{"compound": "monoclinic Zn2HgCd2S5", "space_group": "No. 8", "method": "PET-OMat-S (machine-learned potential)", "formation energy per atom [eV per atom]": -0.6}
{"compound": "Ba2SrIn", "space_group": "P1", "system": "La substituting for Ba (11-fold site), 1 in 16", "method": "PBEsol", "density of electronic states g(E) within roughly 0.4 eV on either side of the Fermi level [states/eV per atom]": 1.349}
{"compound": "monoclinic ordered Sc2Te0.5Se0.5", "space_group": "No. 11", "system": "Bi on the Sc site (BiSc) (11-fold site), substitution level 1/16", "method": "PBEsol", "lattice constant a [Å]": 6.088, "unit cell dimension b [Å]": 5.859, "cell parameter along the c axis [Å]": 7.711, "average distance from the dopant site to its 11 nearest neighbors [Å]": 3.188, "relative variation of the volume per atom [%]": 3.235}
{"compound": "Ta4SnC2P", "space_group": "P-6m2", "system": "(11-20) surface, 4.9 Å film", "method": "PBEsol", "WF [eV]": 3.9}
{"compound": "trigonal Zn8AgMg3", "space_group": "No. 156", "system": "neutral vacant Mg site (VMg) (next to 3 Ag, 1 Mg and 12 Zn), supercell size: 36 atoms", "method": "HSE06", "density of electronic states g(E) within roughly 0.4 eV on either side of the Fermi level [states/eV per atom]": 0.206}
{"compound": "akimotoite (magnesium metasilicate)", "system": "Nb on the Si site (NbSi), substitution level 1/8", "method": "LDA+U", "total spin magnetic moment of the cell [Bohr magnetons]": 0.999, "largest on-site spin moment [Bohr magnetons]": 0.694}
{"compound": "tetragonal Al4CuNiRu2(100) surface", "space_group": "No. 107", "system": "d_slab = 8.0 Å", "method": "PBEsol", "surface energy [J m⁻²]": 2.1}
{"compound": "tetragonal AgPd5Si", "space_group": "No. 123", "system": "Pb on the Ag site (PbAg), substitution level 1/4", "method": "r2SCAN+SOC", "remark": "doubtful: it includes the strain energy of another functional's geometry", "substitution energy E_sub [eV]": -1.0}